First-principles data

Task: estimate the optB88-vdW//r²SCAN+rVV10 result for an inhibitor layer of butanal (bound by butanal + H* → C4H9O*) on H-terminated Si(100)-(2×1), one H per surface dimer atom (1.18 nm² periodic slab model) (remark: r2SCAN+rVV10 missed its lab check on layers' densities and losses; this layer may not form).
Answer: maximum coverage before sites run out or added molecules gain over 0.5 eV less than the first 6.8 molecules per nm²

Q: What does harmonic transition-state theory on rev-vdW-DF2 give for the reaction Rh(acac)2* → Rh(acac)* + acac* on Si-terminated MnP-type RhSi(011) (axes b < a < c) (acac: acetylacetonate) (remark: this method missed its lab check on barriers)?
A: The log10(kf/s⁻¹) at 200 °C is 7.6, the log10(kf/s⁻¹) at 300 °C is 8.4, the log10(kf/s⁻¹) at 400 °C is 9.0 and the log10 of the reverse reaction rate per site in s⁻¹ at unit coverages and 300 °C is 3.9.

Task: estimate the r²SCAN+rVV10 result for the etch step (*NH)(*O)2SiF + CH3F(g) → (*O)2SiF2···*NH(CH3) (CH3F adding across the Si-N back bond; NH in place of one of the site's O neighbours) on SiO2(101) (α-cristobalite) with a surface hydroxyl density of 4.9 nm⁻² in the form of single silanols (in-plane supercell area: 1.63 nm2).
Answer: Si-F separation at the saddle point (bond formed in the reaction) 1.78 Å, N-C separation at the saddle point (bond formed in the reaction) 2.34 Å, fluorine-carbon distance in the transition-state geometry, for the bond that breaks 2.02 Å and lower limit of the imaginary vibrational frequency at the transition state 486 cm⁻¹

Task: estimate the PBEsol at r²SCAN's lattice result for Mg on Si's site next to Mg on Si's site in 4H-SiC [P63mc] (4H polytype, charge -1, C1 but nearly Cs symmetry) (remark: the ground state's spin is unsure).
Answer: average distance between the defect Mg atom and 4 neighboring C atoms 2.086 Å

Task: estimate the RPBE-D3//r²SCAN+rVV10 result for H2S adsorbed on bare MgO(100) (coverage 0.71 per nm², reacted: split into SH (on Mg) and H (on O), 1 S-H bond opened) (remark: not checked against measurements; other products may be lower).
Answer: reactive adsorption energy from the gas (negative if exothermic) -0.62 eV

Q: What does ωB97M-V/SMD//B3LYP-D4 give for the aqueous reaction NH3 + SiH(OSiH3)3 → Si(NH2)(OSiH3)3 + H2 (undissociated molecules at 1 mol/L in pure water, no explicit solvent) (remark: checked against only a few measurements)?
A: The reaction free energy at 25 °C is -41.1 kJ/mol and the reaction electronic energy is -40.0 kJ/mol.

Q: What does r²SCAN+rVV10//rev-vdW-DF2 give for the reaction Ti(CH3C(CH2)CH3)CpCl2* → TiCpCl2* + CH3C(CH2)CH3* on Al-terminated Al3Ti(110) (remark: the same calculation in rev-vdW-DF2 missed its lab check; the barrier may be far too high, as the path may not begin at the reactant's lowest pose)?
A: The activation energy from the adsorbed reactant is 0.22 eV.

Q: What does r²SCAN+rVV10 on rescaled rev-vdW-DF2 geometries give for a δ-Ni2Si(100) slab with one atom of its terminating Ni plane replaced by Hf (c > a > b cell setting) (remark: the same calculation in rev-vdW-DF2 missed its lab check on pure metals)?
A: The E_seg (vs. equivalent site 4.4 Å deep, negative when this site is preferred) is -0.54 eV.

Task: estimate the r²SCAN with semicore states result for an In atom (bonded to 5 O at 2.09 to 2.20 Å) in a-In–Ga–Zn–O with cation ratio In:Ga:Zn = 2:1:1 (no defects, quench #5) (remark: such values missed their lab check, which had only other elements; a learned potential made the glass).
Answer: quadrupole coupling constant C_Q of ¹¹⁵In 182 MHz

Q: What does a mean-field microkinetic model on RPBE//rev-vdW-DF2 (worse than guessing on published processes) give for thermal-mode ALD Mo on Mo(110) (precursor: MoOCl3, co-reactant: NH3) (doses: 10 Pa for 2 s then 100 Pa for 10 s, with 5 s purges) (remark: this model missed its lab check; saturation is unsure, as dense layers rebuild the surface; etching; that may be false, as this functional puts deposition too far uphill; etching may be this functional's error)?
A: The net Mo GPC at 400 °C is -2.0 atoms/nm².

Q: What does a collision-limit estimate on PBE0-D3(BJ) give for the gas-phase reaction Al(NMe2)(OiPr)2 → Al(OiPr)2 + NMe2 (remark: not checked against measurements)?
A: The upper-bound log10 k(p→∞) at 200 °C, with k in s⁻¹ is -20.3, the upper-bound log10 k(p→∞) at 300 °C, with k in s⁻¹ is -13.3 and the upper-bound log10 k(p→∞) at 400 °C, with k in s⁻¹ is -8.3.

Q: What does a collision-limit estimate on PBE0-D3(BJ) give for the gas-phase reaction LaCl3(NHMe2) → LaCl3 + HNMe2 (remark: not checked against measurements)?
A: The upper-bound log10 k(p→∞) at 200 °C, with k in s⁻¹ is 3.7, the upper-bound log10 k(p→∞) at 300 °C, with k in s⁻¹ is 6.3 and the upper-bound log10 k(p→∞) at 400 °C, with k in s⁻¹ is 8.1.

Task: estimate the B2GP-PLYP-D3(BJ)//ωB97X-D3(BJ) result for electron-impact ion-pair formation from gas-phase SO2(OH) giving SO(OH)⁺ and O⁻ (remark: not checked against measurements).
Answer: thermodynamic energy threshold E_thr at 0 K 11.09 eV

Task: estimate the transition-state theory on r²SCAN+rVV10 result for the reaction Mo(C6H6)2 → Mo(C6H6)* + C6H6 at a full inhibitor layer of acetic acid (bound by AcOH + NH2* → C2H3O2* + NH3; 4.3 per nm²) on amorphous Si3N4 with surface densities of 4.3 NH2 and 4.3 NH per nm² (A = 1.16 nm², P = 10 Pa) (remark: not checked against measurements; a structure isn't fully relaxed; from a constrained structure, not a true saddle; its edge-sharing tetrahedra may be unusually reactive; one patch of a glass that a learned potential made; the slab has a lower form; the true top may be higher; with estimated vibrations).
Answer: log10 of the net rate per site in s⁻¹ at 150 °C, ignoring competing reactions -11.8, log10 of the net rate per site in s⁻¹ at 250 °C, ignoring competing reactions -8.9 and log10 of the net rate per site in s⁻¹ at 350 °C, ignoring competing reactions -7.0

Task: estimate the r²SCAN+rVV10 result for the reaction Si-O + NH3 → Si-NH2 + H-O of one molecule with one Si-O bond in amorphous SiO2 containing one OH for every six silicon atoms (simulated as Si36O75H6) (attack at the Si of one SiO4 unit, 1.61 Å bond taken as typical, leaving O shared by 2 Si with a bridging angle of 156°) (remark: the glass is a bond-switching model).
Answer: zero-point shift in the energy of the molecular precursor state at the bond (free gas and empty glass as reference) 0.07 eV, ΔE_ZPE at the TS (vs. free gas + empty glass) 0.01 eV and ZPE correction to ΔE_rxn (relative to the separated gas molecule and glass) 0.08 eV

Task: estimate the r²SCAN with semicore states result for a Zn atom (bonded to 4 O at 1.86 to 2.04 Å) in a-InGaZnO4 (cooling rate 270 K/ps) (no defects, quench #4) (remark: such values missed their lab check; a learned potential made the glass).
Answer: ⁶⁷Zn NQCC (C_Q) -24.5 MHz

Q: What does LAK ΔSCF on r²SCAN geometries give for an O atom (neighbours Ga at 1.83 Å (which has 5 O), In at 2.05 Å (5 O), In at 2.12 Å (5 O)) in amorphous oxide of In and Ga in the atomic ratio 1:1 (no defects, quench #4) (remark: not checked against measurements; a learned potential made the glass)?
A: The O 1s core-level shift (CLS) from the mean O binding energy in the pristine film is -0.33 eV.

Task: estimate the B3LYP-D4/C-PCM with no outer waters result for [RuOF4(HF)] in water (distorted octahedral, triplet).
Answer: highest harmonic vibrational frequency 3782 cm⁻¹

Q: What does B2GP-PLYP-D3(BJ)//ωB97X-D3(BJ) give for the gas-phase ion-pair formation e⁻ + RuI2(CO)2 → RuI(CO)2⁺ + I⁻ + e⁻ (remark: not checked against measurements)?
A: The thermodynamic energy threshold E_thr at 0 K is 7.67 eV.

Task: estimate the HSE06 on r²SCAN+rVV10 geometries result for monoclinic (P21/c) ZrO2 with Ti on 3.12% of the cation sites (stress-free, one quasi-random Zr31TiO64 cell) (remark: not checked against measurements).
Answer: highest occupied state relative to that of the ferroelectric Pca2_1 phase (anion alignment) 0.00 eV and CBM position referenced to the CBM of the polar Pca21 phase, using anion alignment -0.02 eV

Q: What does r²SCAN+rVV10 give for the reaction O-H* + Hf(NMe2)4 → O-Hf(NMe2)3* + HNMe2 (Hf(NMe2)4 = tetrakis(dimethylamido)hafnium) on hydroxylated (0001) face of hexagonal wurtzite ZnO with OH in bridging positions at 5.6 groups per nm² (1.08 nm² periodic slab model) (remark: crowded by its periodic images; the polar slab has an unscreened field)?
A: The dTS(H–N) of the bond formed in the reaction is 2.20 Å, the dTS(Hf–O) of the bond formed in the reaction is 2.16 Å, the O–H separation at the saddle point for the bond that breaks is 0.97 Å, the Hf–N separation at the saddle point for the bond that breaks is 3.27 Å, the TS imaginary frequency (lower bound) is 110 cm⁻¹ and the zero-point energy of the transition state less that of the separated reactants is 0.12 eV.

Task: estimate the scalar-relativistic MP2 result for an isolated pair of neutral He and Au atoms (lowest electronic state found, head-on collision, by centre-of-mass energy) (remark: not checked against measurements).
Answer: minimum internuclear distance at a collision energy of 1 eV 1.759 Å, minimum internuclear distance at a collision energy of 3 eV 1.414 Å, minimum internuclear distance at a collision energy of 10 eV 1.138 Å, minimum internuclear distance at a collision energy of 30 eV 0.910 Å, minimum internuclear distance at a collision energy of 100 eV 0.670 Å and minimum internuclear distance at a collision energy of 300 eV 0.4794 Å

Task: estimate the RPBE on r²SCAN geometries result for Al on Ta's site in amorphous Ta40W35Si25 (mean over sites) (remark: not checked against measurements; a learned potential made the glass; only 2 sites gave a value; sites were chosen for an easy hop of the host's atom).
Answer: binding energy to a neighboring Ta vacancy (positive = attractive) 0.06 eV, migration barrier into a neighboring Ta vacancy 0.08 eV and ΔEa vs Ta self-diffusion, vacancy hop (barrier difference − binding) -0.82 eV

Task: estimate the DFT-r2SCAN result for the Σ59 (553)[1-10] symmetric tilt grain boundary in fcc Au.
Answer: d_min(Au-Au) 2.73 Å